Computed values

Formula & Space group & Case & Functional & E_vac − EF [eV] \\
\hline
N3Sc2Ti (001) & I4/mmm & - & r2SCAN & 2.02 \\
MnGa2 & P4/mmm & (100) surface & r2SCAN & 4.20 \\
AsRh2 (331) & Fm-3m & - & r2SCAN & 4.68 \\
Al2Au7Mg (114) & I4/mmm & - & r2SCAN & 4.67 \\
Ru5ZnSi4 & P4/mmm & (105) surface & r2SCAN & 4.86 \\
Ru2WZn (221) & Fm-3m & - & r2SCAN & 4.54 \\
Au5CdSc6 (112) & Cmmm & - & r2SCAN & 3.56 \\
CSiTi2 (10-12) & P63/mmc & - & r2SCAN & 3.33 \\
AsGaNi5 (100) & P4/mmm & NSP calculation & r2SCAN & 4.48 \\
TiCu3 & Pmmn & (102) surface & r2SCAN & 4.33 \\
Pd5P & C2/m & (11-1) surface & r2SCAN & 4.52 \\
IrZnZr (011) & Cmcm & - & r2SCAN & 3.78 \\
B2CoTa2 (211) & P4/mbm & - & r2SCAN & 4.29 \\
SiW (001) & P4/nmm & - & r2SCAN & 4.21 \\
Ga5Rh3Tb2 (011) & Ibam & - & r2SCAN & 4.03 \\
LaAg2Bi2 & P4/nmm & (001) surface & r2SCAN+rVV10 & 3.74 \\
LaPdPtGa2 & P4/nmm & (101) surface & r2SCAN & 3.18 \\
CNb2 (212) & Pnma & - & r2SCAN & 3.64 \\
CoNiSi & Pnma & (101) surface & r2SCAN & 4.77 \\
BeSiTa2 (012) & P21/m & - & r2SCAN & 4.61 \\
LiNiO2 (10-1) & C2/m & - & r2SCAN & 4.59 \\
TiMnPt2 & P4/mmm & (101) surface & r2SCAN & 4.00 \\
Fe3NiP2 & Pmc21 & (010) surface & r2SCAN & 4.81 \\
Li3PdSr (100) & P21/m & - & r2SCAN & 2.62 \\